First-principles data

Formula; System; Method; Remark; Result
aqueous-phase hydrolysis of the Al-O linkage by water in the AlF2(H2O)-OAl(OH)2(H2O) cluster representing Al2O3; 3 further explicit waters, in pure water, hydrolysis; ωB97M-V/SMD//B3LYP-D4; "this method missed its lab check; includes the metal's uptake of water; the metal may hold too few waters; forms with a further bridge, which can be much lower, were left out"; "ΔE_el(separated reactants → reactant complex) -105.7 kJ/mol; E_el(TS) − ΣE_el(isolated reactants) for Al–O cleavage -59.3 kJ/mol; ΔE_el(separated reactants → product complex) -68.8 kJ/mol"
isolated system of one neutral gallium atom and one neutral ruthenium atom; lowest electronic state found, spin-unrestricted; scalar-relativistic r²SCAN; -; "expectation value of the S² operator with the atoms 1.3 Å apart 0.75; expectation value of the S² operator with the atoms 1.4 Å apart 0.75; expectation value of the S² operator with the atoms 1.5 Å apart 0.87; expectation value of the S² operator with the atoms 1.6 Å apart 0.94; expectation value of the S² operator with the atoms 1.8 Å apart 1.11; expectation value of the S² operator with the atoms 2 Å apart 1.31"